First-principles data

compound  symmetry  case  functional  remark  calculated energy band gap [eV]  measured
wurtzite GaN  P63mc  +3% biaxial strain in the (10-10) plane  PBE0  -  3.37  unstrained GaN (P63mc): band gap = 3.42 eV (direct)
monoclinic Pd2CuZn  C2/m  -  hybrid DFT (HSE06)  -  0.00  -
tetragonal SnSi5  I-4m2  uniaxial strain ∥ [001]: +3%  MS2  -  0.62  -
FrRb2Ag3P2  R-3m  -  DFT (LDA)  -  1.28  -
tetragonal Ba2SrRuO6  I4/m  biaxially strained by -1% in the (001) plane  SOGGA11  not the ground state  0.00  -
trigonal IrTeBr  P3m1  -  HSE06+D3(BJ)  -  1.66  -
monoclinic TiV5  C2/m  -  hybrid DFT (HSE06)  doubtful: it relaxed to a cell whose proportions differ from the given one's by over 8%  0.00  -
rhombohedral NaAg2BiBr6  R3  -  hybrid DFT (HSE06)  -  3.45  -
monoclinic Ag2Sb2O7  C2/m  -  HISS  -  0.00  -
trigonal HfZr2S6  P-31m  -  evGW0@PBEsol  -  1.89  -
tetragonal AgMn2InTe4  I-42m  biaxially strained by +1.5% in the (001) plane  DFT (r2SCAN)  -  1.50  -
6R-PbI2  -  -  evGW0@r2SCAN  -  3.33  PbI2 (P-3m1): band gap = 2.32 eV (298 K, direct)
GaVO4  Cmcm  -  HSE12  -  5.28  -
triclinic ordered PbHg2Se1.5S1.5  P1  biaxially strained by +3% in the (001) plane  optB88-vdW  -  1.17  -
cubic Mg4LaY  F-43m  under biaxial strain of -4.5% in the (110) plane, other dimensions fixed  DFT (LDA)  -  0.00  -
NaAgZnSnS4  I-4  -  vdW-DF3-opt2  -  0.76  -
tetragonal ordered Ge0.2Si0.8C  I-4  -  DFT (r2SCAN)  -  1.81  -
cubic HfCuZn2  F-43m  -  hybrid DFT (HSE06)  -  0.00  -
rhombohedral VMo6  R-3m  -  DFT-PBEsol  -  0.00  -
hexagonal ordered KZnAs0.5Sb0.5  P-6m2  -  DFT (r2SCAN)  -  0.00  -
ScGaAlN3  Imm2  at 2.5 GPa  WC  -  1.63  -
tetragonal RhPdZnAl  P4mm  -  optB88-vdW  -  0.00  -
orthorhombic BeZn4Se3Te2  Imm2  -  hybrid DFT (HSE06)  -  2.21  -
tetragonal RuRh4Al5  P4/mmm  lattice parameters set to RuCo4Al5 values  HSE12  -  0.00  -